When CsBaFe3F12 (C2/c) is calculated with r2SCAN+U, the formation energy is -3.01 eV per atom.
We ran r²SCAN on Ca3ZnGa2 (Cmmm) and found that its interband ε2 (3 eV) is 7.5 and its interband ε2 (5 eV) is 4.3.